Calculated properties

Compound & Symmetry & Theory & Result \\
\hline
Zr3C & R-3c & MACE-MPA-0 (machine-learned potential) & wavenumber of the lowest-lying optical phonon at the Brillouin zone centre (negative if imaginary) 83.46 cm^-1 \\
CaPdSn & P4/nmm & DFT (PBEsol) & computed band gap 0.00 eV \\